Simulation summary

Task: estimate the HISS result for RuNb₅ (P4/mmm, tetragonal).
Answer: N(E) within ~0.4 eV of EF 0.647 states/eV per atom

Task: estimate the AM05 result for a copper dopant on a nickel site (4-fold site) in Ni₃PtSr₂Ge₄ (C222, orthorhombic) (1 of 9 replaced).
Answer: N(E) within ~0.4 eV of EF 0.553 states/eV per atom

Task: estimate the HSE06 result for a neutral Zr-on-Ag antisite in ZrAu6Ag (C2/m) (32-atom cell).
Answer: N(E) within ~0.4 eV of EF 0.341 states/eV per atom

Task: estimate the r2SCAN-L result for Ga₉Ag₃Sr (P1̄, triclinic).
Answer: N(E) within ~0.4 eV of EF 0.339 states/eV per atom

Task: estimate the rMS-RPBEl result for Au₁₀CaBa (Pmmm, orthorhombic).
Answer: N(E) within ~0.4 eV of EF 0.354 states/eV per atom

Task: estimate the LDA result for GaV₂C (P6₃/mmc, hexagonal).
Answer: N(E) within ~0.4 eV of EF 0.583 states/eV per atom

Task: estimate the PBEsol result for a gold dopant on a silver site (site 2 of 5) in CuAg (P4mm, tetragonal) (1 of 20 replaced).
Answer: N(E) within ~0.4 eV of EF 0.284 states/eV per atom

Task: estimate the PBEsol result for a neutral silver antisite on the calcium site in Al₆AgCa (P4/mmm, tetragonal) (32-atom supercell).
Answer: N(E) within ~0.4 eV of EF 0.313 states/eV per atom

Task: estimate the r²SCAN result for Ti substituting for Zr in ZrCu2Ga (P63/mmc) (1 in 8).
Answer: N(E) within ~0.4 eV of EF 0.413 states/eV per atom

Task: estimate the MS-PBEl result for a neutral N interstitial in TiTaAl4 (Cmcm) (36-atom cell).
Answer: N(E) within ~0.4 eV of EF 0.442 states/eV per atom

Q: What does HSEsol give for an indium dopant on a silicon site (site 3 of 5) in Ta₃Si₅C₈ (Pm, monoclinic) (1 of 10 replaced)?
A: The N(E) within ~0.4 eV of EF is 0.268 states/eV per atom.

Q: What does r²SCAN give for a neutral aluminum antisite on the nickel site in Al₃NiNb₂ (P6₃/mmc, hexagonal) (36-atom supercell) (remark: doubtful: the average over energy may be far from the value at the Fermi level itself, and can even change the other way)?
A: The N(E) within ~0.4 eV of EF is 0.387 states/eV per atom.

Q: What does PBEsol give for a lead dopant on a tin site in Sn₂Ca₅Sb (Fmmm, orthorhombic) (1 of 8 replaced)?
A: The N(E) within ~0.4 eV of EF is 0.344 states/eV per atom.

Q: What does vdW-DF3-opt2 give for a lead dopant on a molybdenum site (site 2 of 3) in Mo₅Ti₂ (R3̄m, rhombohedral) (1 of 20 replaced)?
A: The N(E) within ~0.4 eV of EF is 0.823 states/eV per atom.

Task: estimate the GAM result for a cadmium dopant on an indium site (9-fold site) in In₅Ag (I4/mcm, tetragonal) (1 of 20 replaced).
Answer: N(E) within ~0.4 eV of EF 0.346 states/eV per atom

Task: estimate the vdW-DF2 result for a gold dopant on a ruthenium site in AlNiRuTi (Pmmm, orthorhombic) (1 of 8 replaced).
Answer: N(E) within ~0.4 eV of EF 0.737 states/eV per atom

Task: estimate the HISS result for InNi₄Gd (F4̄3m, cubic).
Answer: N(E) within ~0.4 eV of EF 0.393 states/eV per atom, spin polarization near the Fermi level -10.41 % and maximum atom-resolved spin moment 6.974 μB

Q: What does BEEF-vdW give for RhIrNb₂ (P4/mmm, tetragonal)?
A: The N(E) within ~0.4 eV of EF is 0.868 states/eV per atom.

Task: estimate the HSE06 result for a neutral molybdenum antisite on the tungsten site (site 3 of 3) in Mo₂W₄C₃ (Cm, monoclinic) (27-atom supercell).
Answer: N(E) within ~0.4 eV of EF 0.468 states/eV per atom

Q: What does PBEsol give for Mn2CoAl3 (P4/mmm)?
A: The N(E) within ~0.4 eV of EF is 0.526 states/eV per atom, the spin polarization near the Fermi level is -26.29 % and the maximum atom-resolved spin moment is 2.268 μB.

Q: What does AM05 give for Co substituting for Ru in RuIr3 (P63/mmc) (1 in 6)?
A: The N(E) within ~0.4 eV of EF is 1.125 states/eV per atom, the spin polarization near the Fermi level is -1.82 %, the total spin magnetic moment of the cell is 2.182 μB and the maximum atom-resolved spin moment is 1.598 μB.

Q: What does PBEsol give for an yttrium dopant on a tantalum site (7-fold site) in Ta₃B₄ (Immm, orthorhombic) (1 of 15 replaced)?
A: The N(E) within ~0.4 eV of EF is 0.246 states/eV per atom.

Q: What does PBEsol give for Bi₂FeZr₃Sc₃ (P6̄2m, hexagonal)?
A: The N(E) within ~0.4 eV of EF is 1.161 states/eV per atom.

Task: estimate the BEEF-vdW result for GaPd₁₄V (P4/mmm, tetragonal).
Answer: N(E) within ~0.4 eV of EF 1.139 states/eV per atom